compound; space group; case; method; remark; lowest resonance frequency in phonon scattering from the phase shifts, including broad resonances [THz]
4H-SiC; P63mc; Pt on C's site, 4H polytype, quasi-cubic (k) C site, charge +2; r2SCAN + T-matrix; "not checked against measurements; the defect's scattering is probably a little low; a charged defect's resonance can depend on the cell's size"; 1.8